Computed values

We ran rev-vdW-DF2 with spin-orbit coupling on a 6-layer stack of WSe2 in AbA CaC AbA BcB AbA BcB stacking (sites lettered from the bottom, anions in capitals) (remark: not checked against measurements) and found that its VBM weight on layer 6 from the bottom is 5 %, its conduction band edge E<sub>c</sub> at 0.56 of the Γ–K distance from the zone center, relative to the vacuum level on the upper side is -4.189 eV, its CBM weight on layer 1 from the bottom is 12 %, its CBM weight on layer 2 from the bottom is 35 %, its CBM weight on layer 3 from the bottom is 28 % and its CBM weight on layer 4 from the bottom is 14 %. When 6-layer WS<sub>2</sub> in the AbA/BcB/AbA/BcB/CaC/BcB stacking order (sites lettered from the bottom, anions in capitals) is calculated with r²SCAN+rVV10 (remark: not checked against measurements), the VBM weight on layer 6 from the bottom is 7 %, the conduction band edge E<sub>c</sub> at 0.53 of the Γ–K distance from the zone center, relative to the vacuum level on the upper side is -4.087 eV, the CBM weight on layer 1 from the bottom is 9 %, the CBM weight on layer 2 from the bottom is 21 %, the CBM weight on layer 3 from the bottom is 38 % and the CBM weight on layer 4 from the bottom is 22 %.